Calculated properties

r2SCAN predicts that ZrNi2Al5 (space group I4/mmm) has a formation energy from the elements of -0.64 eV/atom.

PBEsol gives Mg3ZnSTe3 (space group R3m) a formation energy from the elements of -0.82 eV/atom.

HSE06 predicts that ZrCu4Ga (space group F-43m) has a formation energy from the elements of -0.13 eV/atom.

HSE06 gives Ti2In (space group Cmcm) a formation energy from the elements of -0.17 eV/atom.

LAK gives Ta5Pd2 (space group I4/mmm) (remark: doubtful: it includes the strain energy of another functional's geometry) a formation energy from the elements of -0.16 eV/atom.

PBEsol predicts that CuGaSi2O6 (space group R3) has a formation energy from the elements of -2.08 eV/atom.

SevenNet-l3i5 (machine-learned potential) predicts that YRu2NiGa4 (space group R-3m) has a formation energy from the elements of -0.48 eV/atom.

SevenNet-l3i5 (machine-learned potential) predicts that Zr6NiIn2 (space group P-62m) has a formation energy from the elements of -0.29 eV/atom.

r2SCAN gives Cd4HfGeO8 (space group C2/m) a formation energy from the elements of -1.89 eV/atom.

PBEsol gives K2PdSe2 (space group Immm) a formation energy from the elements of -0.89 eV/atom.

HSE06 predicts that Y2Sc2BiS3 (space group Cmmm) has a formation energy from the elements of -1.76 eV/atom.

mBEEF predicts that IrAlF6 (space group R-3) has a formation energy from the elements of -2.55 eV/atom.

r2SCAN gives Sr3TiGeO7 (space group I4mm) a formation energy from the elements of -2.99 eV/atom.

PBEsol gives Sc4IrCu3 (space group I4/mmm) (I4/mmm order with 50% unlike pairs) a formation energy from the elements of -0.47 eV/atom.

r2SCAN+SOC gives TiGe3 (space group Cmcm) a formation energy from the elements of -0.19 eV/atom.

LDA predicts that MnFeCo3Ni3 (space group P4mm) (remark: doubtful: it includes the strain energy of another functional's geometry) has a formation energy from the elements of 0.02 eV/atom.